fluorinated monoclinic HfO2(-111) surface (18.3 F/nm²), surface F atom (bonded to 2 Hf; 0.4 Å below the adsorbate-free surface's top heavy atom; one of 2 alike) beside intact adsorbed aniline, coverage 0.76 per nm² by PBEsol ΔSCF on r²SCAN+rVV10 geometries (remark: its lab check passed, but had no case like this; the surface is metastable, as it has a lower form; a bond of the surface opens) -> core-level F 1s binding energy (from the vacuum level of the adsorbate-free surface, calibrated to one measured line) 692.02 eV
amorphous In-Zn oxide (In:Zn = 5:1), In atom (bonded to 6 O at 2.17 to 2.29 Å), defect-free, quenched sample 2 by LAK on r²SCAN geometries (remark: such values missed their lab check, which had only other elements; a learned potential made the glass) -> quadrupole coupling C_Q of ¹¹⁵In -136 MHz
reaction Ta((CH3)3CN)(N(CH3)2)(NH)* → Ta((CH3)3CN)(N(CH3)2)* + NH* on N-terminated ε-TaN(10-11) by optB88-vdW//rev-vdW-DF2 (remark: this method puts whole depositions too far uphill) -> reaction energy (each species adsorbed separately) 0.09 eV
ZnO bulk (P63mc), etch reaction ZnO(s) + 2 HCl(g) + 2 PEt3(g) → ZnCl2(PEt3)2(g) + H2O(g) by RPBE//r²SCAN+rVV10 (remark: only r2SCAN+rVV10 has a lab check's verdict) -> overall reaction energy per atom removed -2.06 eV
sinoite (Si2N2O), titanium substituting for silicon, charge -2, spin 1, about C1 symmetry, nucleus: Si with 1 O at 1.64 Å and 3 N at 1.65 to 1.75 Å, 3.07 Å from the atom with the most spin by DD-PBE0 on HSE06 geometries (remark: this charge is never the stable one; the ground state is unsure) -> net spin on the atom (in its Voronoi cell) 0.011 electrons
bare (111) face of copper, reaction C4H10N* + H2 → BuNH2 + H* at a full inhibitor layer of butylamine (bound by BuNH2 → C4H10N* + ½ H2; 6.1 per nm²), 1.48 nm² cell by r²SCAN+rVV10 (remark: an unconfirmed saddle; the saddle may be that of another motion) -> H-N distance at the transition state (a bond that the reaction forms) 2.34 Å, H-H distance at the transition state (a bond that the reaction breaks) 0.76 Å, N-Cu distance at the transition state (a bond that the reaction breaks, shorter of two) 1.89 Å, N-Cu distance at the transition state (a bond that the reaction breaks, longer of two) 2.77 Å, lower bound on the transition state's imaginary frequency 98 cm-1
HfSi (Pnma), (011) slab, outer planes as cut: Si2/Si2/Hf2/Hf2 at depths of 0.0/0.7/1.5/2.2 Å, axes: 6.9 × 3.8 × 5.2 Å by rev-vdW-DF2 (remark: not checked against measurements) -> work function 5.16 eV
amorphous 3:1:2 indium-gallium-zinc oxide, O atom (bonded to 1 In, 1 Ga and 1 Zn at 1.82 to 2.13 Å), defect-free, quenched sample 2 by HSE06 on r²SCAN geometries (remark: such values missed their lab check; a learned potential made the glass) -> quadrupole coupling C_Q of ¹⁷O 5.31 MHz
the gas-phase dissociative ionization e⁻ + SnMe3(NH2) → SnMe3⁺ + NH2 + 2 e⁻ by CCSD(T)//ωB97X-D3(BJ) (remark: not checked against measurements) -> thermochemical threshold energy at 0 K 9.71 eV
otherwise H-covered Si(001) with a (2×1) reconstruction, reaction I* + H* → HI(g) (recombinative desorption) at neighbouring atoms of two dimers in one row (Ge-I and Ge-H), 2.36 nm² cell by RPBE//r²SCAN+rVV10 (remark: not checked against measurements) -> reaction energy (to the separated products) 2.14 eV
Mg_4 cluster on graphene, unreacted with the surface by r²SCAN+rVV10 (remark: this method missed its lab check; a larger cell may hold a lower, longer shape) -> energy of the heaped or upright form less the flat-lying form -0.34 eV
methylated a-SiO2 slab modeling SiOCH, bearing 2.8 Si-CH3 groups and 1.4 OH groups per nm², reaction O-H* + Mo(C6H6)2 → O-Mo(C6H6)(C6H6·H)*, 1.45 nm² cell, gas at 10 Pa by transition-state theory on ωB97M-V//r²SCAN+rVV10 (remark: r2SCAN+rVV10 missed its lab check on sticking probabilities; a lower path may exist; a structure isn't fully relaxed; one patch of a glass that a learned potential made; the slab may have a lower form) -> log10 of the forward rate per site in s⁻¹, ignoring the reverse reaction (250 °C) -9.9
lone Co atom on a free-standing graphene membrane with a 21.8° tilt grain boundary consisting of pentagons and heptagons by RPBE on r²SCAN+rVV10 geometries (remark: the same calculation in r2SCAN+rVV10 missed its lab check) -> binding energy (at its deepest site, against the free atom, positive if bound) 0.58 eV, energy relative to the free atom (at the transition state for passing through) 2.90 eV, energy relative to an adatom on the pristine sheet (at its deepest site) -0.44 eV, energy relative to an adatom on the pristine sheet (at the transition state for passing through) 3.04 eV
RuAl (Pm-3m), dissolved Fe, rich limits set by the pure elements or spontaneous vacancies, ignoring other compounds by r2SCAN (remark: this method missed its lab check; this route is in doubt) -> equilibrium activation energy of diffusion by Ru vacancies, from its most stable site (Ru-rich) 4.58 eV, equilibrium activation energy of diffusion by Al vacancies, from its most stable site (Ru-rich) 6.25 eV, equilibrium activation energy of diffusion by Ru vacancies, from its most stable site (Al-rich) 2.57 eV, equilibrium activation energy of diffusion by Al vacancies, from its most stable site (Al-rich) 9.94 eV
amorphous 1:1:2 indium-gallium-zinc oxide, Ga atom (neighbours O at 1.81, 1.88 and 1.88 Å; H at 1.56 Å; nearest metal Zn at 2.71 Å; 1.56 Å from the defect) at interstitial H (charge -1; as H on metal; nearest metals Ga at 1.6 Å, Zn at 1.9 Å, Zn at 2.3 Å, In at 3.0 Å and Zn at 3.2 Å) by r²SCAN ΔSCF (remark: not checked against measurements; a learned potential made the glass; usually not the lowest form at this charge; includes a lasting rearrangement of the glass; without the cell's charged background, about 0.2 eV higher per unit of positive charge) -> core-level Ga 2p binding-energy shift (relative to its element's mean in the defect-free film) 0.22 eV
SiH2(NEt2)2 adsorbed on hydroxylated bixbyite Y2O3(111), with 3.1 bridging OH per nm², coverage 0.52 per nm², intact by RPBE-D3//r²SCAN+rVV10 (remark: not checked against measurements) -> adsorption energy (negative if bound) -1.64 eV